DFT results

HfMo₂ (space group #194), r2SCAN-optimized geometry; r²SCAN + spin-orbit coupling + Boltzmann transport with a constant mean free path (remark: the same calculation in r2SCAN missed its lab check); ordinary low-field Hall coefficient RH for B ∥ a at 295 K (negative for electrons) -2.22 ×10⁻¹⁰ m³/C; normal Hall coefficient at 295 K in a weak magnetic field parallel to c (negative for n-type conduction) 5.42 ×10⁻¹⁰ m³/C; ordinary Hall effect (OHE) coefficient averaged over orientations at 295 K (weak field, negative for electrons) 0.327 ×10⁻¹⁰ m³/C
wurtzite AlN (space group P63mc), Ca on Al's site; DD-RSH-CAM; Ca–N nearest-neighbour bond length for charge +2 2.16 Å; off-centre displacement of the Ca atom at charge +2 0.13 Å; Ca–N nearest-neighbour bond length for charge +1 2.17 Å; off-centre displacement of the Ca atom at charge +1 0.14 Å; Ca–N nearest-neighbour bond length for charge 0 2.17 Å; off-centre displacement of the Ca atom at charge 0 0.12 Å
gas-phase reaction Zr(N(CH3)2)4 + HOSiH2OSiH2OH → Zr(OSiH2OSiH2OH)(N(CH3)2)3 + HN(CH3)2, second reactant: a molecular model of a pair of neighbouring silanols; surface modeled: silica; ωB97X-D3(BJ); R_Zr–N (reacting bond in reactant 1) 2.05 Å; Mayer bond order of the first reactant's reacting zirconium–nitrogen bond 0.90; Zr Hirshfeld charge (first reactant) 0.67 e; H-O distance (shorter reacting bond in the second reactant) 0.96 Å; H-O Mayer bond order (shorter reacting bond in the second reactant) 0.94; H-O distance (longer reacting bond in the second reactant) 0.97 Å
perovskite SrTiO3 with 2 Gd for Sr and 1 Sr vacancy in 8 formula units, lowest arrangement found, stress-free, space group Pmm2; LDA (remark: not checked against measurements; 4f levels left out); calculated VBM–CBM gap 1.89 eV
polar orthorhombic (Pca21) Hf0.5Zr0.5O2 with Gd on 6.25% of the cation sites and compensating vacancies on 1.56% of the O sites, (111) film at -1% biaxial strain, one quasi-random Hf15Zr15Gd2O63 cell, uniform polarization reversal with the polar and spacer layers swapping roles; PBEsol (remark: the same calculation in r2SCAN+rVV10 missed its lab check; real films switch at far lower fields); intrinsic Ec from the steepest slope of the path (forward) 10.0 MV/cm; intrinsic coercive field from the maximum slope of the switching path, backward 7.4 MV/cm
gaseous MgCl, name: magnesium monochloride; ωB97X-D3(BJ); stockholder (Hirshfeld) charge on Mg 0.40 e; stockholder (Hirshfeld) charge on Cl -0.40 e; Hirshfeld spin on Mg 0.93; Hirshfeld spin on Cl 0.07
H-free a-SiO_xC_y with 9 at.% C (cell composition Si₄₂C₁₀O₆₄), one H2 molecule, at the bottleneck of one simulation cell, within a ring of 7 Si and 7 O, centered 2.3 Å from the nearest atom of the unperturbed glass, shortest contact H···O 2.21 Å; transition-state theory on r²SCAN+rVV10 (remark: not checked against measurements; the glass is a bond-switching model; uncertain by an order of magnitude or more; a real film may be far more permeable); cell-specific log10 permeability (mol/(m s Pa), dilute gas, T = 25 °C) -18.1; cell-specific log10 permeability (mol/(m s Pa), dilute gas, T = 200 °C) -16.3; cell-specific log10 permeability (mol/(m s Pa), dilute gas, T = 400 °C) -15.3; cell-specific log10 permeability (mol/(m s Pa), dilute gas, T = 900 °C) -14.2
SiMe(NMe2)3 adsorbed on α-cristobalite SiO2(101) with 4.9 single silanols per nm², associative (non-dissociative) adsorption at 0.61 nm⁻²; RPBE-D3//r²SCAN+rVV10 (remark: the same calculation in r2SCAN+rVV10 missed its lab check); adsorption energy (negative if bound) -0.97 eV
β-Si3N4(0001) with 6.0 NH2 and 6.0 NH per nm², band of the wag of NH2 bonded to Hf and Si (mixed with the Si-N stretch of NH2 bonded to Hf and Si; the lower in wavenumber of 2 such; one mode per cell) at the reacting site after the step N-H* + Hf(OMe)4 → N-Hf(OMe)3* + MeOH, 1.5 nm² cell; r²SCAN+rVV10 (remark: such values missed their lab check in r2SCAN+rVV10; the product may have lower forms); harmonic frequency ω 778 cm-1
gas-phase dissociative electron attachment e⁻ + In(dmp) → In⁻ + dmp, dmp: 3-dimethylaminopropyl; ωB97M-V//ωB97X-D3(BJ) (remark: not checked against measurements; an atom's spin-orbit lowering may be too small); thermochemical threshold at 0 K 2.23 eV
amorphous In-Ga-Zn oxide (In:Ga:Zn = 2:3:1), Ga atom (neighbours O at 1.80, 1.85 and 1.86 Å; H at 1.63 Å; nearest metal Ga at 3.07 Å; 1.63 Å from the defect) at an O vacancy holding one H (charge 0; as H on metal; the missing O was bonded to 1 In and 2 Ga; nearest metals Ga at 1.9 Å, In at 1.9 Å, Ga at 2.1 Å, Ga at 3.1 Å and Ga at 3.6 Å); HSE06 on r²SCAN geometries (remark: not checked against measurements; a learned potential made the glass; this method's Ga and In couplings were 30 to 70% too small in two measured radicals; the isotropic part lacks core polarization; this form is never the stable one in HSE06); A_iso(⁶⁹Ga) 682 MHz; smallest-magnitude principal value of the ⁶⁹Ga hyperfine tensor 648 MHz; intermediate-magnitude ⁶⁹Ga A-tensor principal component 649 MHz; largest-magnitude principal value of the ⁶⁹Ga hyperfine tensor 748 MHz
V_O near the a-ZrO₂/a-SiO₂ interface, a-ZrO₂, 2.7 Å from interface 1, 3-Zr-bonded site, EF at a-ZrO₂ VBM, chemical potential from the O₂ molecule; HSE06 (remark: one site in one model; includes a wider rearrangement of the stack; not converged with the cell's size; not checked against measurements); formation energy of the +1 charge state 0.89 eV; formation energy of the 0 charge state 5.55 eV
non-crystalline In-Ga oxide of metal composition In:Ga = 3:1, O atom (bonded to 2 In and 1 Ga; to 3 In and 1 Ga without the defect; 1.84 Å from the defect) at interstitial H (charge +1; as a hydroxyl; nearest metals In at 2.4 Å, Ga at 2.7 Å, In at 2.7 Å, In at 2.8 Å and In at 2.9 Å); HSE06 on r²SCAN geometries (remark: such values missed their lab check; a learned potential made the glass); ¹⁷O quadrupole coupling constant (C_Q) -3.86 MHz
bare Si(100) in the p(2×2) buckled-dimer reconstruction, Ta atom (bonded to 5 F, and to Si of the surface) of intact adsorbed TaF5, θ = 0.85 nm⁻²; r²SCAN ΔSCF on r²SCAN+rVV10 geometries (remark: its lab check passed, but had no case like this; partly dissociated, with a bond stretched by over 18%; its calibration, in a metal, may not carry over; less sure, as electrons probably drifted into a level that the hole pulls down; less sure for a transition metal in a compound); Ta 4f7/2 XPS binding energy referred to the vacuum level of the surface before adsorption and calibrated to a single measured peak 32.14 eV
the reaction SiF2I2* → SiF2I* + I* on Si-terminated C49-TiSi2(021) (axes a < c < b); r²SCAN+rVV10//rev-vdW-DF2 (remark: not checked against measurements; a pose with a barely broken bond is lower); reaction energy E_rxn, non-interacting separate adsorbates -1.58 eV
gas-phase reaction PtBr2 → PtBr + Br; a collision-limit estimate on ωB97M(2)//PBE0-D3(BJ) (remark: not checked against measurements; spin-orbit coupling is treated only roughly; the program warned about an electronic state); upper bound on log10(k∞/s⁻¹) at 200 °C -14.9; upper bound on log10(k∞/s⁻¹) at 300 °C -9.3; upper bound on log10(k∞/s⁻¹) at 400 °C -5.4
amorphous InGaZnO4 (cooled at 3 K/ps), O atom (bonded to 2 In and 1 Zn; to 2 In, 1 Ga and 1 Zn without the defect; 2.65 Å from the defect) at an O vacancy (charge 0; the missing O was bonded to 2 In, 1 Ga and 1 Zn; nearest metals Zn at 1.5 Å, In at 1.9 Å, Ga at 2.1 Å, In at 3.0 Å and Ga at 3.6 Å); LAK on r²SCAN geometries (remark: such values missed their lab check; a learned potential made the glass; includes a lasting rearrangement of the glass; the sign means little, as η is near 1); ¹⁷O quadrupole coupling constant (C_Q) 2.74 MHz
a-In–Ga–Zn–O with cation ratio In:Ga:Zn = 2:2:1, Ga atom (neighbours O at 1.79, 1.82, 1.83 and 1.92 Å; nearest metal Zn at 2.89 Å), quenched, defect-free, sample ID 2; HSE06 ΔSCF on r²SCAN geometries (remark: not checked against measurements; a learned potential made the glass); EB(Ga 2p) − ⟨EB(Ga 2p, defect-free film)⟩ -0.11 eV
gaseous ZnEt(NEt2), name: (diethylamido)(ethyl)zinc; r²SCAN-D4//ωB97X-D3(BJ) (remark: not checked against measurements; the ion is at best metastable); adiabatic electron affinity (EA_a) -0.29 eV; anion vertical detachment energy 0.77 eV
wurtzite GaN with Er on 25% of the cation sites, stress-free, one quasi-random Ga36Er12N48 cell; r²SCAN+rVV10 (remark: not checked against measurements); static dielectric constant perpendicular to c at fixed strain 10.69; static dielectric tensor component ε33 at fixed strain 12.97
Ru (space group #225), Nb_Ru at the (111) intrinsic stacking fault; r²SCAN (VASP) (remark: not checked against measurements); ΔE_seg (site adjacent to the fault plane, nearest position, negative = segregation favored) 0.180 eV; segregation energy at the lowest-energy site near the fault (negative = bound) -0.046 eV
CH₃N* → CH₂N* + H* on the Si-terminated TaSi₂(10-12) surface; harmonic transition-state theory on RPBE//rev-vdW-DF2 (remark: the surface itself rearranges); log10 kf(200 °C) in s⁻¹ 2.0; log10 kf(300 °C) in s⁻¹ 3.9; log10 kf(400 °C) in s⁻¹ 5.2; 300 °C reverse rate constant per site at unit coverages, log10(k/s⁻¹) 7.8
V_O in a-In-Ga-Zn-O (In:Ga:Zn = 2:1:1), mean of the values at the individual sites; HSE06 + transition-state theory with r²SCAN prefactors (remark: a learned potential made the glass; not checked against measurements); log₁₀ Γv (Γv in s⁻¹), minimum-barrier vacancy hop, charge +2, T = 100 °C 4.5; log₁₀ Γv (Γv in s⁻¹), minimum-barrier vacancy hop, charge +2, T = 250 °C 6.7; log₁₀ Γv (Γv in s⁻¹), minimum-barrier vacancy hop, charge +2, T = 400 °C 8.1
Ga dangling bond (backed by three N) with added Cl near the interface of SiO2 on the polar faces of GaN, in the GaN, 0.7 Å away from interface 1 with SiO₂, gallium face (0001); TASK (remark: one site in one model; shallow levels aren't counted; a lower structure may be missing; the passivant also bonds to other atoms); charge state stable throughout the band gap of GaN 0.00 e